Simulation summary

We ran rev-vdW-DF2//r2SCAN+rVV10 on the etch step *ZrF3 + HF(g) → *ZrF3-F + H (on 1 F) (HF splitting its H-F bond; once the site has reacted with 3 HF) on bare m-ZrO2(001) (supercell cross-section 1.07 nm²) (remark: not checked against measurements; other bonds change too; the product isn't quite the equation's; the surface is metastable, as it has a lower form) and found that its ΔE‡_rev is 0.42 eV.
When an intact Al-O bond near the interface of amorphous Al2O3 on single-layer WSe2 (1.8 Å into the amorphous Al2O3 from interface 1, total charge 0, reaction: among the atoms of Al-O + H2, a step that breaks Al-O and H-H and forms Al-H, Al-O and O-H) is calculated with HSE06+D3(BJ) (remark: one path at one site in one model; a more direct path may be much lower; an end point may not be fully relaxed; the path dips below its end; not checked against measurements), the activation energy for the reverse reaction, E_a,r is 0.88 eV.
We ran RPBE//r2SCAN+rVV10 on the etch step (*Ge)3GeI + I2(g) → (*Ge)2GeI2 + *GeI (I2 breaking the Ge-Ge back bond) on Ge(111) with one H on each top Ge atom (1.25 nm^2 surface supercell) (remark: r2SCAN+rVV10 missed its lab check on barriers; a ligand bridges two atoms, which the equation doesn't show; a lower path may exist; other bonds change too) and found that its backward reaction barrier is 0.42 eV.
We ran HSE06-D3(BJ)//r2SCAN+rVV10 on the etch step (*Si)SnF3 → *SiF + SnF2(g) (SnF2 leaving; once the site has reacted with 2 F2; Sn in place of the reacting Si atom) on Si(100)-(2×1):F with one F per dimer atom (supercell cross-section 1.18 nm²) (remark: r2SCAN+rVV10 missed its lab check on barriers; may include the relief of strain in an etched pit) and found that its reverse activation barrier measured from an intermediate state is 1.76 eV.
We ran HISS on an O vacancy in the interfacial region between Al2O3 and the As-terminated In0.5Ga0.5As(001) substrate (1.8 Å into the amorphous Al2O3 from interface 1, the upper As-terminated (001) face of In0.5Ga0.5As against Al2O3, total charge 0, reaction: the O vacancy + H2 → 2 H on its cations) (remark: one path at one site in one model; an end point may not be fully relaxed; not checked against measurements) and found that its activation energy for the reverse reaction, E_a,r is 1.93 eV.
We ran HISS on a germanium dangling bond back-bonded to three germanium atoms near the interface of GeO2 with Ge(001) (1.5 Å into the Ge from interface 2, total charge -1, reaction: Ge-H + H in a bond of the channel → bare Ge + H2) (remark: one path at one site in one model; the bonds that change differ from those named; may include a change elsewhere in the stack; the products have a lower arrangement; not checked against measurements) and found that its activation energy for the reverse reaction, E_a,r is 1.53 eV and its reaction energy ΔE_r (E_FS − E_IS) is 0.15 eV.
When the etch step *Al + *OH + HCl(g) + H2O(g) → *Al-Cl + H2O(g) + H2O(g) (HCl turning OH into H2O, with H2O as the proton's relay) on hydroxylated α-Al2O3(0001) with 5.1 μ1-OH and 5.1 μ-OH per nm² (supercell cross-section 1.37 nm²) is calculated with RPBE//r2SCAN+rVV10 (remark: not checked against measurements; a higher saddle may lie on the way; the saddle covers only a later part of the step; the saddle covers only part of the step), the backward barrier from the surface-bound products is 0.30 eV.
When a regular O site near the SiO2/Si(110) interface (0.7 Å into the amorphous SiO2 from interface 1, total charge +1, reaction: H in a bond of the channel → H on the interface's O) is calculated with HISS (remark: one path at one site in one model; not checked against measurements), the activation energy for the reverse reaction, E_a,r is 1.63 eV.
When the etch step CCl4(g) → CCl3 (on 1 Ir) + Cl (on 1 Ir), where the CCl3 is held only through its Cl, with no bond from its C to the surface (CCl4 breaking its C-Cl bond) on bare (110) facet of IrO2 (1.20 nm^2 surface supercell) is calculated with rev-vdW-DF2//r2SCAN+rVV10 (remark: not checked against measurements; a far lower form of the product probably exists; its electronic state is in doubt), the backward reaction barrier is -0.04 eV.
When the etch step *HfF4 + HF(g) → *HfF4-F + H (on 1 O), where F is shared with Hf (HF splitting its H-F bond) on a-HfO2 with 6.7 F/nm² (bonded neighbors of one Hf in the initial state: O (1.96, 2.03, 2.03 Å), F (2.16, 2.18, 2.25, 2.43 Å), lateral cell area 1.19 nm²) is calculated with HSE06-D3(BJ)//r2SCAN+rVV10 (remark: not checked against measurements; a barrierless path may exist; a higher saddle may lie on the way; one patch of a glass that a learned potential made; one site of one small amorphous model; other bonds change too; the product isn't quite the equation's; the saddle covers only a later part of the step; the saddle covers only part of the step; the surface is metastable, as it has a lower form), the backward reaction barrier is 0.09 eV.
We ran HSE on a silicon dangling bond back-bonded to three silicon atoms near the interface of HfO2 with Si(001) (0.7 Å into the Si from interface 2, the lower (001) face of Si against HfO2, total charge 0, reaction: Si-H + H2O → Si-OH + H2) (remark: one path at one site in one model; an end point may not be fully relaxed; more than one step, with one saddle converged; the path dips below its end; not checked against measurements) and found that its activation energy for the reverse reaction, E_a,r is 1.48 eV.
When the etch step *RuF2 + *F → RuF3(g) (the Ru is an adatom, and takes F from the terrace) on (110) surface of RuAl with 4.0 terrace F per nm² (1.00 nm^2 surface supercell) is calculated with r2SCAN+rVV10 (remark: not checked against measurements; a higher saddle may lie on the way; its electronic state is in doubt; r2SCAN+rVV10's magnetism here may be an artefact), the backward barrier from the adsorbed product state is 0.18 eV.
We ran rev-vdW-DF2//r2SCAN+rVV10 on the reaction O-ZnEt* + H2O2 → O-Zn(OEt)* + H2O (oxidant's insertion; following O-H* + ZnEt2 → O-ZnEt* + C2H6; the grafted Zn is bonded to one O and one OH of the surface) on OH-covered wurtzite ZnO(0001) with 5.6 bridging OH groups per nm² (periodic surface cell, 1.08 nm²) (remark: not checked against measurements; a higher saddle may lie on the way; other bonds change too; the polar slab has an unscreened field; the saddle covers only a later part of the step; the saddle covers only part of the step) and found that its backward barrier from the adsorbed products is 2.90 eV.
When the reaction OH* + MeSO3H → O3SMe* + H2O (surface group's replacement) on hydroxylated anatase TiO2(001), with 4.7 terminal OH per nm² (1.28 nm² cell) is calculated with r2SCAN+rVV10 (remark: not checked against measurements; a higher saddle may lie on the way; the saddle covers only a later part of the step; the saddle covers only part of the step), the backward barrier from the adsorbed products is 0.10 eV.
We ran HSE on a Si dangling bond (backed by two Si and one Ge, a model of the Pb1 centre) near the interface of SiO2 on Si0.75Ge0.25(001) with the in-plane lattice parameter of the Si0.75Ge0.25 fixed to that of Si (1.0 Å into the Si0.75Ge0.25 from interface 1, total charge 0, reaction: Si-H + NH3 → Si-NH2 + H2) (remark: one path at one site in one model; the bonds that change differ from those named; an end point may not be fully relaxed; not checked against measurements) and found that its activation energy for the reverse reaction, E_a,r is 1.70 eV.
We ran HSE06-D3(BJ)//r2SCAN+rVV10 on the reaction C (second layer) + Si (top layer) → C (top layer) + Si (second layer) (direct exchange between the top two layers; the two bonded atoms swap places directly, with no adatom or vacancy to help) on Cl-covered Si(001)-2×1, strained by +3.0% in its plane (2.51 nm² cell) (remark: not checked against measurements) and found that its reverse reaction barrier, largest minimum-to-saddle-point rise is 1.35 eV.
We ran RPBE on a threefold-coordinated Si atom with one dangling bond and three O neighbours, near the interface between SiO2 and Si0.5Ge0.5(001) strained to the Si lattice (3.6 Å into the amorphous SiO2 from interface 2, total charge 0, reaction: Si-F + H2O → Si-OH + HF) (remark: one path at one site in one model; the products have a lower arrangement; not checked against measurements) and found that its activation energy for the reverse reaction, E_a,r is 0.48 eV and its reaction energy ΔE_r (E_FS − E_IS) is 0.75 eV.
When the etch step *PH2 + *PH → *P + PH3(g) (PH3 forming from PH2 and a neighbouring PH; once the site has reacted with 3 HF) on unpassivated GaP(110) surface (supercell cross-section 1.25 nm²) is calculated with RPBE//r2SCAN+rVV10 (remark: not checked against measurements; the initial surface may have a lower form; the product's form varies between like surfaces), the backward barrier from the surface-bound products is 0.34 eV.
We ran r2SCAN+rVV10 on the etch step (*N)2(*NH)Si(NH2) + HF(g) → (*N)(*NH)SiF(NH2) + *NH (HF breaking the Si-N back bond (to *N)) on β-Si3N4(0001) with 6.0 NH2 and 6.0 NH per nm² (1.50 nm² cell) (remark: this method missed its lab check on barriers; a higher saddle may lie on the way) and found that its backward reaction barrier is 1.20 eV.
When V_N near the HfO2/GaN(0001) interface (1.5 Å into the GaN from interface 1, the Ga face, (0001), of GaN against HfO2, total charge +2, reaction: H in the N vacancy → the vacancy + H on a nearby anion) is calculated with HISS (remark: one path at one site in one model; an end point may not be fully relaxed; the products have a lower arrangement; not checked against measurements), the activation energy for the reverse reaction, E_a,r is 1.02 eV.
We ran HSE06-D3(BJ)//r2SCAN+rVV10 on the ligand transfer F* + SiCl4 → Cl* + SiFCl3, which hands Cl to a top In atom (originally bonded to 6 F; already with 2 Cl in place of as many F) on InF3(01-12) (1.17 nm^2 surface supercell) (remark: r2SCAN+rVV10 missed its lab check on barriers; a higher saddle may lie on the way; other bonds change too; the saddle covers only a later part of the step; the saddle covers only part of the step) and found that its backward barrier from the adsorbed product state is 1.94 eV.
We ran HSE06-D3(BJ)//r2SCAN+rVV10 on the etch step (*O)2SiF2 + HCl(g) + NH3(g) → (*O)SiClF2 + *OH + NH3(g) (HCl breaking the Si-O back bond, with NH3 as the proton's relay) on hydroxylated α-quartz SiO2(0001) (9.7 geminal silanols/nm²) (supercell cross-section 1.44 nm²) (remark: r2SCAN+rVV10 missed its lab check on barriers; a higher saddle may lie on the way; the saddle covers only a later part of the step; the saddle covers only part of the step) and found that its backward barrier from the surface-bound products is 0.21 eV.
We ran r²SCAN on a threefold-coordinated C atom (Si_3≡C•) near the interface of SiO2 on polar 4H-SiC faces (0.8 Å into the 4H-SiC from interface 2, the C face, (000-1), of 4H-SiC against SiO2, total charge +1, reaction: C-H → bare C + H on a nearby anion) (remark: one path at one site in one model; the products have a lower arrangement; the same calculation in HSE06 missed its lab check) and found that its activation energy for the reverse reaction, E_a,r is 0.32 eV.
When the reaction O-Zr(NEtMe)3* + H2O → O-Zr(NEtMe)2(OH)* + HNEtMe (co-reactant's ligand exchange; following O-H* + Zr(NEtMe)4 → O-Zr(NEtMe)3* + HNEtMe; the grafted Zr is bonded to one O and one OH of the surface) on amorphous Ta2O5 with 4.7 OH per nm² (1.27 nm² cell) is calculated with ωB97M-V//r2SCAN+rVV10 (remark: r2SCAN+rVV10 missed its lab check on barriers; a barrierless path may exist; a higher saddle may lie on the way; a lower path may exist; one patch of a glass that a learned potential made; other bonds change too; the saddle covers only a later part of the step; the saddle covers only part of the step), the backward barrier from the adsorbed products is 0.19 eV.